Computed values

MoWPt₄Co₂ (Amm2), (1+1) SL
functional: PBEsol+DMFT
long-time d-shell moment in the paramagnet (maximum over sites): 0.476 μB
max. instantaneous d moment: 1.789 μB
mass enhancement factor: 1.418

BaCuAs (P6₃/mmc)
functional: PBEsol
volume: 24.5 Å³/atom

Zr3SiB (Cmcm)
functional: PBEsol
DOS within ~0.4 eV of EF: 0.768 states/eV per atom

Ta₂Nb₂Mn₃Fe (Pmm2), (2+2) SL
functional: r²SCAN
remark: doubtful: it includes the strain energy of another functional's geometry
E_form: -0.02 eV per atom